Computed values

r²SCAN predicts that the orthorhombic ZrTi₂N₃ (103) surface (space group Immm, No. 71) has a surface energy of 1.49 J/m2.
r²SCAN gives the (121) surface of NdCo2Ga5 (space group Immm) (no spin) a work function of 4.17 eV.
HSE06, with r2SCAN's spin-orbit correction gives tetragonal Ag₂BeSiTe₄ (space group I4̄, No. 82) a theoretical band gap in the cell of 1.54 eV.
r2SCAN+rVV10 gives tetragonal NaCd₂InTe₄ (space group I4̄2m, No. 121) a net magnetic moment of 0.00 μB/atom.